Calculated properties

- CuZr2S4 (Fd-3m): PBEsol, at 300 K with vibrations PBEsol volume at room temperature including vibrational effects 19.61 A^3/atom
- NiPdSb2 (P-3m1): PBEsol average volume per atom 18.5 A^3/atom
- B4CZr3 (R-3m): r2SCAN total magnetic moment per atom 0.00 Bohr magnetons per atom
- SnWO4 (I41/a): r2SCAN with independent particles and HSE06's gap, at long wavelengths long-wavelength birefringence in the independent-particle approximation 0.118, long-wavelength refractive index (IPA) 2.33